Computed values

* reaction Mo((CH3)3CN)2(N(CH3)2)2* → Mo((CH3)3CN)2(N(CH3)2)* + N(CH3)2* on Mo(110) precovered with 1.1 (CH3)3CN per nm², supercell area of 1.75 nm²: harmonic transition-state theory on optB88-vdW//rev-vdW-DF2 (remark: the same calculation in rev-vdW-DF2 missed its lab check on clean surfaces' barriers; an adsorbed state may be short-lived; the barrier may be far too high, as the top wasn't joined to the reactant; no saddle, as the path falls straight to the products; may be too fast, as any rise to the separated fragments isn't counted) log10 of the forward rate constant in s⁻¹ (200 °C) 10.3, log10 of the forward rate constant in s⁻¹ (300 °C) 11.0, log10 of the forward rate constant in s⁻¹ (400 °C) 11.4